Calculated properties

vdW-DF2 run on Ga2InB3N6 (space group P3m1) finished: average electron effective mass = 0.53 m₀
PBE+D3(BJ) run on hafnium nitride bromide (space group R-3m), in the HfNCl lattice finished: average electron effective mass = 0.91 m₀
DFT (PBEsol) run on PtCs2H3F3 (space group Fmm2) finished: average electron effective mass = 1.60 m₀
r2SCAN meta-GGA run on θ-aluminum oxide (space group C2/m), (001) biaxial strain, ε = -1.5% finished: average electron effective mass = 0.40 m₀
DFT (PBE) run on SnZrSe4 (space group I-4), +3% biaxial strain in the (001) plane finished: average electron effective mass = 0.69 m₀
DFT (PBE) run on lead(II) sulfate (space group Pmn2_1) finished: average electron effective mass = 0.80 m₀
DFT-LDA run on SnCdPb4Te6 (space group P-3m1) (remark: doubtful) finished: average electron effective mass = 0.13 m₀
PW91 run on ordered KTa0.5Nb0.5O3 (space group R3m), (0001) biaxial strain, ε = +3% finished: average electron effective mass = 1.39 m₀
RPBE run on InScCdO4 (space group R3m) finished: average electron effective mass = 0.25 m₀
DFT (PBEsol) run on TiGeSi2O8 (space group Immm), +2% biaxial strain in the (100) plane finished: average electron effective mass = 0.93 m₀
DFT (PBE) run on Zn3SO2 (space group Cmc2_1) finished: average electron effective mass = 0.15 m₀
DFT-LDA run on ordered Sc0.8In0.2N (space group C2/m) finished: average electron effective mass = 0.41 m₀